We ran SOGGA on Cd2OSe [Pnma] and found that its V/N is 19.7 Å³ per atom.

When GaAl3N3P [Amm2] (at 1.5 GPa) is calculated with r²SCAN+D3(BJ), the V/N is 12.6 Å³ per atom.

When Rb3K3OS2 [Fmm2] is calculated with SevenNet-0 (machine-learned potential), the V/N is 30.1 Å³ per atom.

When BaMgCu [No. 129] is calculated with HSE06, the V/N is 31.4 Å³ per atom.